First-principles data

N_S defect in a free-standing 2H-WS2 monolayer; rev-vdW-DF2; favoured charge state q for E_F in the middle of the gap: -1 e
Zr on Mo's site in free-standing monolayer 2H-MoS2; HSE06 hybrid DFT; favoured charge state q for E_F in the middle of the gap: -1 e; stable charge state, max.: 0.00 e; most negative thermodynamically stable charge: -2 e
isolated silicon adatom on an unsupported 2H-WSe2 monolayer; rev-vdW-DF2; favoured charge state q for E_F in the middle of the gap: 0.00 e